Q: What does DFT (PBEsol) give for the (110) surface of La-Pd-Zn compound La2PdZn (P21/m) (film thickness 10.6 Å)?
A: The calculated energy gap is 0.00 eV.